{"formula": "ScMnFe2C", "sg": "P4/mmm", "xc": "OFR2", "enthalpy of formation [eV per atom]": -0.16}
{"formula": "Ag2CdSiSSe3", "sg": "Cm", "xc": "MACE-MPA-0 (machine-learned potential)", "enthalpy of formation [eV per atom]": -0.39}
{"formula": "ordered Cd0.2Hg0.8Se0.6S0.2Te0.2", "sg": "C222_1", "xc": "PBEsol+D3(BJ)", "remark": "doubtful: it includes the strain energy of another functional's geometry", "enthalpy of formation [eV per atom]": -0.18}
{"formula": "Cd3S2Te", "sg": "Cc", "xc": "r2SCAN meta-GGA", "enthalpy of formation [eV per atom]": -0.70}
{"formula": "PdCo3Au3In5", "sg": "P3m1", "xc": "DFT-LDA", "enthalpy of formation [eV per atom]": 0.01}
{"formula": "ordered IrNiGe1.5Si0.5", "sg": "Pm", "xc": "r2SCAN meta-GGA", "enthalpy of formation [eV per atom]": -0.40}
{"formula": "ordered Mg0.2Hg0.8S0.4Se0.6", "sg": "R3m", "xc": "DFT-LDA", "remark": "doubtful: it includes the strain energy of another functional's geometry", "enthalpy of formation [eV per atom]": -0.49}
{"formula": "NbTi2Si2C5", "sg": "P3m1", "xc": "r2SCAN meta-GGA", "enthalpy of formation [eV per atom]": -0.15}
{"formula": "MoZrSeTe3", "sg": "P3m1", "xc": "SevenNet-l3i5 (machine-learned potential)", "remark": "doubtful: it includes the strain energy of another functional's geometry", "enthalpy of formation [eV per atom]": -0.65}
{"formula": "SrBaZrVO6", "sg": "F-43m", "xc": "TPSS", "remark": "doubtful: it includes the strain energy of another functional's geometry", "enthalpy of formation [eV per atom]": -3.05}
{"formula": "LaAs", "sg": "Pm-3m", "xc": "MS0", "enthalpy of formation [eV per atom]": -1.28, "expt.": "LaAs (NaCl structure, Fm-3m): formation enthalpy = -73 kcal/mol, or -1.58 eV/atom"}
{"formula": "ordered Ga2CS0.5Te0.25Se0.25", "sg": "Imm2", "xc": "HSE06 hybrid DFT", "remark": "doubtful: it includes the strain energy of another functional's geometry", "enthalpy of formation [eV per atom]": 0.39}